formula; symmetry; functional; mean atomic volume [A^3/atom]
Pt₂Mg₃Ba₂; C2/m, monoclinic; r²SCAN; 26.6
WNbCe₂N₆; P2₁/c, monoclinic; r²SCAN; 12.4
ZnNiMg₂; Imm2, orthorhombic; r²SCAN; 15.6
Ba2YbCu4O8; Cmmm; r²SCAN; 13.3